An isolated sheet of ordered MoSe0.5S1.5 (uniaxially strained by -0.8% along a shortest lattice vector) was studied in PW91, where its harmonic average of the effective mass of holes over crystal directions equals 0.606 m0.
Within PET-MAD-S 1.6 (machine-learned potential), rutile GeO2 in P42/mnm (-0.8% uniaxial strain along [100]) is found to have an E(ε) − E(0) of 0.396 meV atom⁻¹ and a stress along the uniaxial loading direction (positive for tension) of -1.730 GPa.